- unsupported w-ZnO(10-10) film (P6_3mc, 8 cation layers), bare: r2SCAN+rVV10 (remark: not checked against measurements) surface stress component parallel to the 3.23 Å lattice vector (positive = tensile) -1.46 N/m, tension-positive surface stress at right angles to the cell's 3.23 Å side -1.13 N/m, surface shear stress magnitude along the 3.23 Å cell vector 0.00 N/m
- zinc-blende gallium arsenide, boron replacing arsenic, charge -2, no free-carrier scattering, 1e20 defects/cm³: HSE06 (partly with r2SCAN force constants) + T-matrix and Boltzmann transport (remark: the same calculation in r2SCAN missed its lab check on dopants that give free carriers; the defect's scattering is probably a little low) lattice contribution to the thermal conductivity at 200 K 50.5 W/mK, lattice contribution to the thermal conductivity at 400 K 26.0 W/mK, lattice contribution to the thermal conductivity at 600 K 17.4 W/mK
- freestanding (01-12)-oriented α-Ga2O3 (corundum structure, R-3c) film 8 cation layers thick, indexed on a 5.0 × 5.0 × 13.4 Å cell, with 1 HF taken up on each face per 27 Å² cell: one-shot HSE06 on r2SCAN+rVV10 orbitals and geometries (remark: not checked against measurements; sensitive to the arrangement of H) ionisation energy minus that of the adsorbate-free film (taken from the bulk valence band edge, mean of both sides) 1.32 eV
- H_i in the interfacial region of Si4O5N2 on Si(001), 0.1 Å into the Si from interface 1, bonded to 1 N at charge +1, bonded to 1 Si at charge -1: DFT-HSE06 (remark: one site in one model; shallow levels aren't counted) thermodynamically stable charge state with the Fermi level at the Si valence band maximum 1 e, stable defect charge at the n-type limit of the Si gap (E_F = E_CBM) -1 e
- the gas-phase reaction Mo((CH3)3CN)2(N(CH3)2)2 → Mo((CH3)3CN)(N(CH3)2)2 + (CH3)3CN: ωB97M(2)//PBE0-D3(BJ) (remark: not checked against measurements; a ground state's spin is unsure; a species has a lower, rearranged form) reaction enthalpy at 298 K 484.2 kJ/mol
- CCHCH(O)CC on Ru(10-15): RPBE//rev-vdW-DF2 (remark: the same calculation in rev-vdW-DF2 missed its lab check) formation energy referenced to gas-phase CH4, H2O and H2 7.35 eV
- H transfer to the surface (Si2H6* → SiH3SiH2* + H*) on the Si-terminated (112) slab of tetragonal MoSi2 with a preadsorbed O layer of 12.1 atoms nm⁻², 1.24 nm² cell: r2SCAN+rVV10//rev-vdW-DF2 (remark: the same calculation in rev-vdW-DF2 missed its lab check on clean surfaces' barriers; the surface itself rearranges; the layer has a lower arrangement that the search missed; may include a further rebuilding of the surface) activation energy (E_a) relative to the adsorbed reactant state 1.10 eV, reverse activation energy relative to the separately adsorbed products 1.50 eV
- bare α-quartz SiO2(0001), closed by siloxane bridges, band of the antisymmetric deformation of CH3 bonded to C (mixed with the scissor of CH2 bonded to C and N; antisymmetric deformation of CH3 bonded to N; 10 modes per cell) at the reacting site after the step Hf(NEtMe)4 → Hf(NEtMe)3* + NEtMe*, 1.4 nm² cell: r2SCAN+rVV10 (remark: not checked against measurements; the product may have lower forms) absolute IR intensity A per cell (E-field perpendicular to the surface) 18 km/mol